At the r2SCAN+rVV10 level, a substitutional manganese impurity at the silicon site (Mn_{Si}) in ordered Sn0.375Si0.125Ge0.5 (space group #156) (1 in every 4 substituted) shows a density of states within about 0.4 eV of the Fermi level of 0.132 states/eV per atom, a spin polarisation near the Fermi level of 34.08 %, a net spin moment of the cell of 3.364 μB and a largest spin moment on one atom of 3.716 μB.
At the PBE+D3(BJ) level, NbW3S2Se6 (space group P1) (remark: doubtful) shows a density of states within about 0.4 eV of the Fermi level of 0.272 states/eV per atom.
According to vdW-DF-cx, Fe (space group #225) (remark: doubtful) has a density of states within about 0.4 eV of the Fermi level of 1.625 states/eV per atom.
According to optB88-vdW, HfTi2N2O (space group #107) has a density of states within about 0.4 eV of the Fermi level of 0.447 states/eV per atom.
According to DFT-PBE, a substitutional tantalum impurity at the hafnium site (Ta_{Hf}) in a sheet of WHfSTe3 (25% Ta doping) has a density of states within about 0.4 eV of the Fermi level of 0.508 states/eV per atom.
According to DFT-r2SCAN, the neutral phosphorus vacancy (V_{P}) (next to 3 Mo and 3 Ta) in TaWMoP3 (space group #156) (supercell size: 24 atoms) has a density of states within about 0.4 eV of the Fermi level of 0.491 states/eV per atom.
At the DFT-PBE level, FeNiHfTiO6 (space group #146) (remark: doubtful) shows a density of states within about 0.4 eV of the Fermi level of 0.750 states/eV per atom and a spin polarisation near the Fermi level of -30.34 %.
At the DFT (LDA) level, a substitutional tungsten impurity at the tantalum site (W_{Ta}) in AlB2-type TaB2 (1 in every 8 substituted) shows a density of states within about 0.4 eV of the Fermi level of 0.315 states/eV per atom.
According to LAK, AgSbSe2 (space group #123) has a density of states within about 0.4 eV of the Fermi level of 0.340 states/eV per atom.
At the DFT-PBE level, a neutral titanium antisite on the sulfur site (Ti_{S}) in TiS (space group #187) (supercell size: 36 atoms) shows a density of states within about 0.4 eV of the Fermi level of 0.504 states/eV per atom.
According to DFT-r2SCAN, the neutral silicon vacancy (Vac_{Si}) (site 1 of 2) in VSiC2 (space group #156) (supercell size: 32 atoms) (remark: doubtful: the average over energy may be far from the value at the Fermi level itself, and can even change the other way) has a density of states within about 0.4 eV of the Fermi level of 0.440 states/eV per atom.
According to DFT (LDA), hcp Mg (space group P63/mmc) (remark: doubtful) has a density of states within about 0.4 eV of the Fermi level of 0.365 states/eV per atom.
According to PBE+D3(BJ), Sb substituting for Se (site 1 of 3) in Nb2Se3Te (space group P3m1) (under +1% of biaxial strain in the (0001) plane, 16.7% Sb) has a density of states within about 0.4 eV of the Fermi level of 0.779 states/eV per atom.
According to LDA (VWN), a neutral iridium antisite on the molybdenum site (Ir_{Mo}) (next to 4 Cu and 8 Mo) in Mo6IrCu (space group #123) (supercell size: 32 atoms) has a density of states within about 0.4 eV of the Fermi level of 0.850 states/eV per atom.
At the DFT-PBE level, ordered Sn0.1Ge0.9 (space group #8) shows a density of states within about 0.4 eV of the Fermi level of 0.057 states/eV per atom.
At the DFT-PBEsol level, NbTi3Si4 (space group #47) (biaxially strained by -1.2% in the ordered crystal's own (001) plane) shows a density of states within about 0.4 eV of the Fermi level of 0.583 states/eV per atom.
According to DFT-PBEsol, ordered Sn0.25Ge1.75C (space group #8) has a density of states within about 0.4 eV of the Fermi level of 0.146 states/eV per atom.
At the DFT-r2SCAN level, HfTiN2 (space group P-6m2) shows a density of states within about 0.4 eV of the Fermi level of 0.275 states/eV per atom.
At the DFT-r2SCAN level, a substitutional iodine impurity at the selenium site (I_{Se}) (next to 2 Ga and 4 In) in ordered In0.5Ga0.5Se (space group #123) (1 in every 16 substituted) shows a density of states within about 0.4 eV of the Fermi level of 0.393 states/eV per atom.
At the LAK level, a substitutional zirconium impurity at the lanthanum site (Zr_{La}) (15-fold site) in LaSi (space group #63) (25% Zr doping) shows a density of states within about 0.4 eV of the Fermi level of 0.614 states/eV per atom.
According to PBE+D3(BJ), P substituting for S (site 3 of 3) in TaMoS3Te (space group P3m1) (1 in 12) has a density of states within about 0.4 eV of the Fermi level of 0.414 states/eV per atom.
At the DFT-r2SCAN level, a neutral B interstitial in NbVC (space group P3m1) (27-atom cell) shows a density of states within about 0.4 eV of the Fermi level of 0.458 states/eV per atom.
According to DFT-r2SCAN, Fe2Co3Pt3 (space group #115) has a density of states within about 0.4 eV of the Fermi level of 0.626 states/eV per atom, a spin polarisation near the Fermi level of -56.21 % and a largest spin moment on one atom of 3.270 μB.
According to DFT-PBE, a neutral O interstitial in Fe3N (space group P6322) (24-atom cell) has a density of states within about 0.4 eV of the Fermi level of 0.888 states/eV per atom, a spin polarisation near the Fermi level of -35.96 %, a net spin moment of the cell of 36.63 μB and a largest spin moment on one atom of 2.315 μB.